DFT results

Crystal & Case & Theory & Remark & Result \\
\hline
ferroelectric Pca2_1 Hf$_{0.5}$Zr$_{0.5}$O$_2$(001) film sandwiched between O-terminated IrO$_2$(100) electrodes under short-circuit conditions & 8 cation planes thick, ordered alloy, rutile IrO2 strained to fit the film, abrupt single-domain model, polarization counted from cubic fluorite, with 1/2 O removed and 1/2 F added for each outermost cation at its top interface, polarized away from the top interface & LDA on r²SCAN+rVV10 geometries & not checked against measurements; the reference film became distorted at an interface; includes any change in the interface's reconstruction & energy change from the stoichiometric interface (relative to O2 and F2 at 0 K, uncorrected) -1.10 eV per O replaced \\
a shorted capacitor of polar (Pca21) Hf0.5Zr0.5O2 (111) between Rh(111) electrodes & 6 cation planes thick, ordered alloy, fcc Rh strained to fit the film, abrupt single-domain model, polarization counted from cubic fluorite, with 1/2 O removed and 1/2 N added for each outermost cation at its top interface, polarized away from the top interface & RPBE on r²SCAN+rVV10 geometries & not checked against measurements; includes any change in the interface's reconstruction & energy change from the stoichiometric interface (relative to O2 and N2 at 0 K, uncorrected) 2.49 eV per O replaced \\
ferroelectric Pca2_1 Hf$_{0.5}$Zr$_{0.5}$O$_2$(001) film sandwiched between Ti-terminated TiN(111) electrodes under short-circuit conditions & 8 cation planes thick, ordered alloy, rock-salt TiN strained to fit the film, abrupt single-domain model, polarization counted from cubic fluorite, with 1/2 O removed and 1/2 F added for each outermost cation at its top interface, polarized away from the top interface & RPBE on r²SCAN+rVV10 geometries & not checked against measurements; the film became distorted at an interface; the reference film became distorted at an interface; includes any change in the interface's reconstruction & energy change from the stoichiometric interface (relative to O2 and F2 at 0 K, uncorrected) 0.83 eV per O replaced \\
(001)-oriented polar orthorhombic ZrO$_2$ (space group Pca2_1) between short-circuited (110)-oriented molybdenum electrodes & 8 cation planes thick, bcc Mo strained to fit the film, abrupt single-domain model, polarization counted from cubic fluorite, with 1/2 O removed and 1/2 N added for each outermost cation at its top interface, polarized away from the top interface & r²SCAN+rVV10 & not checked against measurements; includes any change in the interface's reconstruction & energy change from the stoichiometric interface (relative to O2 and N2 at 0 K, uncorrected) 2.22 eV per O replaced \\